Q: What does PET-OMat-S (machine-learned potential) give for SeS3 (Im-3m) (remark: doubtful: the cell and its end members may not have kept one structure)?
A: The alloy formation energy referenced to the Pm-3m phases of selenium and sulfur is 10.44 meV/atom.